Calculated properties

SbSe2 (C2/m), gap: HSE06, wavelength: 589, thickness: 500 by r2SCAN meta-GGA → theoretical Kane energy of the transition across the least direct gap 1.29 eV
Co5Ti3 (Cmmm) by r2SCAN meta-GGA → bulk modulus 172 GPa
Zn2BaO3 (Immm) by r2SCAN meta-GGA → electronic permittivity by r2SCAN 4.37
ZrSiSe (P4/nmm) by r2SCAN meta-GGA → bulk modulus 81 GPa [measured: bulk modulus = 80 GPa (tetragonal P4/nmm, 298 K, Birch-Murnaghan fit, B0' = 16, high-pressure synchrotron XRD)]
MoPdO4 (P-1) by r2SCAN+U → bulk modulus 102 GPa
AgHgS (C2/m) by HSE06 hybrid DFT → energy of formation -0.17 eV per atom
zinc-blende MgSe by r2SCAN+rVV10 → theoretical least direct gap 3.31 eV [measured: band gap = 4.05 eV (zinc blende, 300 K)]
PbAg2SeS2 (110) (Cmc21) by r2SCAN+rVV10 → ionization potential 5.17 eV
LaAl3B4O12 (R32) by r2SCAN+U → theoretical band gap 5.41 eV
TaCuO3 (C2/m) by Boltzmann equation in r2SCAN+U → share of the lattice thermal conductivity that is tunnelling between modes at 300 K by the Boltzmann equation in r2SCAN+U 10.38 %, ratio of the best direction's lattice thermal conductivity to the worst's at 300 K by the Boltzmann equation in r2SCAN+U 2.82, lattice thermal conductivity in its worst direction at 300 K by the Boltzmann equation in r2SCAN+U 1.81 W/(m K), mean width of the phonons, as a share of their frequency, at 300 K by the Boltzmann equation in r2SCAN+U 2.95 %, mean lattice thermal conductivity at 300 K by the Boltzmann equation in r2SCAN+U 3.10 W/(m K)
Ti4HfN (21-1) (C2/c) by DFT (PBEsol) → surface energy 2.34 J/m²
ferroelectric orthorhombic HfO2 (210) by r2SCAN+rVV10 → surface energy 1.85 J/m²
Al2Zr5C3 (0001) (R-3m) by r2SCAN meta-GGA → surface energy 1.88 J/m²
CsCl-type PtSc by DFT (PBEsol) → shear modulus 45 GPa, Young's modulus 122 GPa
Sn2Ba3 (210) (P4/mbm) by r2SCAN+rVV10 → surface energy 0.59 J/m²
Nb2Cu3O8 (P-1) by r2SCAN+U → theoretical Kane energy of the transition across the least direct gap 0.00 eV, theoretical height of the onset of absorption above the band gap 0.25 eV, birefringence at 589 nm 0.387, refractive index at 589 nm 2.63